{"formula": "Ti2PdZn(100) surface", "sg": "I4/mmm, No. 139", "case": "5.8 Å film", "xc": "DFT-PBEsol", "surface energy γ [J/m2]": 1.85}
{"formula": "Zr3W3Al2C4", "sg": "P3m1, No. 156", "case": "Nb replacing Zr (NbZr) (site 2 of 3), 1 in 12", "xc": "SOGGA", "DOS within ~0.4 eV of EF [states/eV per atom]": 0.421}
{"formula": "Sr2PtSn6(0001) surface", "sg": "P-3m1, No. 164", "case": "12.0 Å film", "xc": "hybrid DFT (HSE06)", "remark": "doubtful: the cells may differ in a second way, such as a distortion that only some of them made, so their differences needn't come from the stated change", "DOS within ~0.2 eV of EF [states/eV per atom]": 0.472}
{"formula": "BaPdAgZn", "case": "(11-20)-cut slab, about 9 Å thick", "xc": "mBEEF", "DOS within ~0.2 eV of EF [states/eV per atom]": 0.347}
{"formula": "La4RhO7", "sg": "C2/m", "case": "neutral H interstitial, 36-atom cell", "xc": "hybrid DFT (HSE06)", "DOS within ~0.4 eV of EF [states/eV per atom]": 0.096}
{"formula": "D024 ZrPt3(0001) surface", "case": "11.5 Å film", "xc": "DFT (r2SCAN)", "mean NN distance [Å]": 2.792, "film thickness t from the outermost nuclear positions [Å]": 9.230, "shortest interatomic distance [Å]": 2.775}
{"formula": "zirconium monosulfide", "case": "(100)-cut slab, about 9 Å thick, with Te for the outermost S", "xc": "HISS", "vacuum work function [eV]": 3.82}
{"formula": "Rb2RuCl5Br", "sg": "I4mm", "xc": "SevenNet-0 (machine-learned potential)", "incompressibility [GPa]": 10}